Simulation summary

Q: What does SCAN+rVV10 give for Y2LuScO6 [P-6m2, No. 187]?
A: The effective mass of electrons is 0.92 m_e.

Task: estimate the MS2 result for SiS2 [P42/nmc, No. 137].
Answer: effective mass of electrons 0.40 m_e

Task: estimate the DFT (r2SCAN) result for Cs2SnBrCl3I2 [Fmm2].
Answer: effective mass of electrons 0.42 m_e

Task: estimate the HISS result for ordered Cd0.6Zn0.4S0.4Te0.6 [Imm2, No. 44].
Answer: effective mass of electrons 0.14 m_e

Task: estimate the hybrid DFT (HSE06) result for Mg2Cd4TeSe5 [P1, No. 1].
Answer: effective mass of electrons 0.15 m_e

Task: estimate the DFT (LDA) result for a 2D form of TiSnPtS6 [R3, No. 146] (2-layer slab).
Answer: effective mass of electrons 0.88 m_e

Q: What does DFT-PBEsol give for TiGe2O6 [C222, No. 21]?
A: The effective mass of electrons is 1.92 m_e.

Task: estimate the HISS+SOC result for CdZn4Se4Te [R3m].
Answer: effective mass of electrons 0.13 m_e

Task: estimate the N12-SX result for Al2Se5 [C2/m, No. 12].
Answer: effective mass of electrons 0.29 m_e

Task: estimate the optB88-vdW result for Rb2CaCl2I2 [I4/mmm, No. 139].
Answer: effective mass of electrons 0.33 m_e

Task: estimate the DFT (r2SCAN) result for ordered Sr0.5Ca0.5Ag2GeS4 [P222, No. 16].
Answer: effective mass of electrons 0.26 m_e

Task: estimate the r2SCAN+rVV10 result for FeTa2O6 [C2/m, No. 12].
Answer: effective mass of electrons 1.81 m_e

Q: What does rVV10 give for a 2D form of CdI2 [P-3m1, No. 164] (4-layer slab)?
A: The effective mass of electrons is 0.50 m_e.

Q: What does DFT (r2SCAN) give for BeCd4Se2S3 [C2, No. 5]?
A: The effective mass of electrons is 0.16 m_e.

Task: estimate the rVV10 result for RhPCl2 [P3m1].
Answer: effective mass of electrons 0.59 m_e

Q: What does r2SCAN+D3(BJ)-ATM give for Zr2Pt2GaBi [I-42d, No. 122]?
A: The effective mass of electrons is 0.84 m_e.